According to HSEsol, Mg8Cd16TeSe16S7 (space group Pm, #6) has an atomic volume of 26.4 Å³ per atom.
At the r2SCAN meta-GGA level, Zr2Ni2In (space group P4/mbm, #127) shows a bulk modulus K of 139 GPa.
At the r2SCAN meta-GGA level, KBaBiWO6 (space group F-43m) shows a density of 7.21 g/cm³, a formation energy with respect to competing phases of 51 meV/atom and an energy of cohesion of 5.28 eV atom⁻¹.
At the r²SCAN+rVV10 level, alpha-LiMgP (211) shows an E_surf of 1.16 J m-2.
At the r2SCAN meta-GGA level, TiRh2Sn2 (space group Pmmn) (remark: the magnetic order is undecided) shows a total magnetic moment per atom of 0.06 μB/atom.
At the r2SCAN meta-GGA level, NbCoSn (space group F-43m, #216) shows a total magnetic moment per atom of 0.00 μB/atom.
At the DFT (PBEsol) level, NaTa3N5 (space group Cmcm, #63) shows a shear modulus G of 87 GPa and a Young's modulus of 231 GPa.
At the r2SCAN meta-GGA level, ScRh3Ge2 (space group P6_3/mmc, #194) shows an enthalpy of formation of -0.84 eV atom⁻¹.
At the r²SCAN+rVV10 level, orthorhombic BiNbO4 shows a vertical energy gap from the conduction band edge to the next band up of 0.29 eV, a smallest energy separation to the next band among states near the valence band maximum of 0.00 eV, a smallest principal effective mass of holes of 2.79 m_0, a highest hole effective mass in any crystal direction of 5.77 m_0, a splitting between the spin-up and spin-down valence band maxima of 0.00 eV and a vertical energy spacing from the valence band edge to the next band below of 0.13 eV.
At the the study of adsorption in BEEF-vdW (on RPBE's structures) level, Pd5Ga2Si (201) (space group Pbam, #55) (slab: large) shows a BEEF-vdW ensemble uncertainty in the H adsorption energy of 0.12 eV, a BEEF-vdW ensemble uncertainty in the S adsorption energy of 0.14 eV and a BEEF-vdW error estimate for the adsorption energy of hydrogen relative to that of sulfur of 0.14 eV.
According to r²SCAN+rVV10, In2SiS3 (100) (space group P-1, #2) has an E_surf of 0.25 J m-2.
At the r2SCAN meta-GGA level, Ca4GeN4 (100) (space group P2_1/c, #14) shows an E_surf of 1.18 J m-2.